First-principles data

With DFT (LDA), we obtain for hexagonal C2MoN4Zr5 [P-6m2, no. 187] a near-Fermi-level density of states (DOS, window half-width ≈ 0.4 eV) of 0.381 states/eV per atom.
With TM, we obtain for trigonal AlN3P3Sb5 [P3m1, no. 156] (on the lattice of In5AlN3P3) a near-Fermi-level density of states (DOS, window half-width ≈ 0.4 eV) of 0.346 states/eV per atom.
Calculations on Hf3TaPd2Si4 [Cm] with DFT-PBEsol yield a near-Fermi-level density of states (DOS, window half-width ≈ 0.4 eV) of 0.474 states/eV per atom, a Voigt–Reuss–Hill shear modulus of 104.4 GPa, a polycrystalline Young's modulus (Hill) of 263.5 GPa, a frequency of the highest optical mode at Γ in the computed cell of 488.5 cm⁻¹, an enthalpy of mixing ΔH_mix from the Immm end members Hf2PdSi2 and Ta2PdSi2 of -4.171 meV atom⁻¹ and a Poisson's ratio (Voigt–Reuss–Hill average) of 0.262.
With optB88-vdW, we obtain for cubic AgGeSb [P2_13, no. 198] (remark: doubtful) a near-Fermi-level density of states (DOS, window half-width ≈ 0.4 eV) of 0.527 states/eV per atom.